compound, space group, method, surface energy of the most stable facet and termination [J/m^2], work function of the most stable termination of the lowest-energy surface [eV]
BaSb2, #11, r²SCAN+rVV10, 0.46, 3.39
antiperovskite CTlY3, -, r²SCAN+rVV10, 1.12, 3.12